Q: What does LAK on r2SCAN geometries give for an O atom (bonded to 3 Ga; 3.63 Å from the defect) at an O vacancy (charge 0; the missing O was bonded to 3 Ga; nearest metals Ga at 1.7 Å, Ga at 1.9 Å, Ga at 3.1 Å, Ga at 3.2 Å and Ga at 3.7 Å) in amorphous Ga2O3 (remark: such values missed their lab check; a learned potential made the glass; includes a lasting rearrangement of the glass)?
A: The ¹⁷O quadrupole coupling constant (C_Q) is 5.51 MHz.